Computed values

When an isolated pair of neutral Co and Sr atoms (lowest electronic state found, spin-unrestricted) is calculated with scalar-relativistic r2SCAN, the difference between the numbers of majority- and minority-spin electrons at 1.3 Å is 1, the difference between the numbers of majority- and minority-spin electrons at 1.4 Å is 1, the difference between the numbers of majority- and minority-spin electrons at 1.5 Å is 1, the difference between the numbers of majority- and minority-spin electrons at 1.6 Å is 1 and the difference between the numbers of majority- and minority-spin electrons at 1.8 Å is 1.
When the reaction Mo((CH3)3CN)2(N(CH3)2)2(g) + 2 SiH3CH3(g) → MoSi2(s) + 2 CH3C(CH2)CH3(g) + 2 CH3NCH2(g) + 2 HCN(g) + 7 H2(g) is calculated with optB88-vdW//rev-vdW-DF2 (remark: this method missed its lab check, putting depositions too far uphill), the reaction energy (electronic) is 6.84 eV, the Δ_rG at 200 °C, p_i = 1 bar for every gas is -0.80 eV, the Δ_rG at 300 °C, p_i = 1 bar for every gas is -2.12 eV and the Δ_rG at 400 °C, p_i = 1 bar for every gas is -3.46 eV.
When the reaction O-[C8H11O2Si]* + Ru(EtCp)2 → O-Ru(EtCp)* + [C8H11O2Si]EtCp (Ru(EtCp)2 = bis(ethylcyclopentadienyl)ruthenium) at a full inhibitor layer of trimethoxy(phenyl)silane (bound by SiPh(OMe)3 + H* → SiC8H11O2* + CH4O; 2.1 per nm²), less one molecule per cell, on amorphous SiO2 with 4.1 OH per nm² (1.45 nm² cell) is calculated with optB88-vdW//r2SCAN+rVV10 (remark: not checked against measurements; one patch of a glass that a learned potential made; the reference layer relaxed to a lower form; the slab has a lower form), the reaction energy with the products still adsorbed, referenced to the separated reactants is 2.56 eV and the reaction energy between isolated reactants and isolated products is 3.58 eV.
When the gas-phase dissociative electron attachment e⁻ + MoPhCl5 → MoCl5⁻ + Ph is calculated with B2GP-PLYP-D3(BJ)//ωB97X-D3(BJ) (remark: not checked against measurements), the thermodynamic threshold (T = 0 K) is -2.80 eV.
We ran RPBE on an As3≡Ga• dangling bond near the HfO2/GaAs(110) interface (1.0 Å into the GaAs from interface 2, the lower (110) face of GaAs against HfO2, total charge 0, reaction: Ga• + HF → Ga-F + H) (remark: one path at one site in one model; the released atom ends up bonded, not free; not checked against measurements) and found that its E_IS relative to neutral DB + HF(g) is 0.62 eV, its energy of the reaction-path end point relative to the neutral dangling bond and HF at infinite separation is 0.04 eV and its ΔE(∞), reactants and products each at infinite separation is 1.02 eV.
When the polar dissociation of an isolated AlH2(CF3) molecule to AlH2⁺ and CF3⁻ by electron impact is calculated with PBE0-D3(BJ)//ωB97X-D3(BJ) (remark: not checked against measurements), the thermodynamic threshold (T = 0 K) is 8.87 eV.
We ran DFT-PBEsol on substitutional Cl on the Al sublattice at the Σ7 (321)/[-111] STGB in CsCl-type RuAl (one solute atom per 1.00 nm²) (remark: not checked against measurements) and found that its min E_seg vs. substitutional solute in bulk RuAl (E_seg < 0: segregation favored) is -0.91 eV.
We ran ωB97M-V//ωB97X-D3(BJ) on the gas-phase dissociative electron attachment e⁻ + Sb(SiMe3)3 → Sb(SiMe3)2⁻ + SiMe3 (remark: not checked against measurements) and found that its thermodynamic threshold (T = 0 K) is 1.07 eV.